Simulation summary

[r²SCAN+rVV10] CuPt-ordered Ga2AsP (R3m), (11-20) surface: surface energy = 0.9 J/m2